DFT results

SrMnCr4O8 (space group Imm2)
functional: PBE+U
magnetic moment: 1.21 μB per atom

GaAlO₃ (space group R3c, #161), +0.5% biaxial strain in the (0001) plane
functional: DFT-LDA
electron effective mass: 0.35 electron masses

TaNbO₅ (space group Pm, #6), +1.5% biaxial strain in the (001) plane
functional: GGA-PBEsol
volume: 14.1 Å³ per atom

Hf2VSnSe8 (space group P-3m1)
functional: DFT-LDA
magnetic moment: 0.09 μB per atom

ZnMn₂Se₄ (space group Fd3̄m, #227), -1.5% biaxial strain in the (001) plane
functional: GGA-PBEsol
volume: 20.2 Å³ per atom

InAlPAs (space group P3m1, #156)
functional: RPBE
remark: without LO-TO splitting
highest zone-center phonon: 352 cm⁻¹

MoSSe, sheet, -1% biaxial strain in its plane
functional: GGA-PBE
remark: doubtful
ionization energy: 5.19 eV

TiNb7N8 (space group Cmmm)
functional: WC
calculated band gap: 0.00 eV

PbMgS₂ (space group P3m1, #156)
functional: r²SCAN
electron effective mass: 0.52 electron masses

NaSrIn₃P₄ (space group P4̄3m, #215), +1% biaxial strain in the (001) plane
functional: r²SCAN
calculated smallest direct gap: 0.559 eV

MgZnO₂ (space group R3̄m, #166)
functional: rev-vdW-DF2
volume: 9.9 Å³ per atom

SrPbSn2O6 (space group Amm2)
functional: GGA-PBE
formation energy: -1.80 eV per atom

TiOHCl (space group Pmm2, #25), -1.6% biaxial strain in the (001) plane
functional: GGA-PBEsol
longest distance from H to its first shell of neighbours: 0.996 Å
strain normal to the (001) plane: 0.790 %

CoTi (space group R3̄m, #166)
functional: PET-OMat-S (machine-learned potential)
energy relative to the CsCl type structure: 319.9 meV/atom

wurtzite CuCl, +1.5% biaxial strain in the (0001) plane
functional: PET-OMat-S (machine-learned potential)
lowest optical phonon at the zone centre (negative if imaginary): 35.28 cm⁻¹

Y2Pb2O7 (space group Fd-3m)
functional: SevenNet-0 (machine-learned potential)
volume: 14.4 Å³ per atom